First-principles data

| crystal | case | method | min. d(Cl–Pt), adsorbate Cl to surface Pt [Å] |
|---|---|---|---|
| Cl(ads) on bare Pt(111), atomic adsorption | surface concentration 0.94E14 cm-2 | RPBE | 2.52 |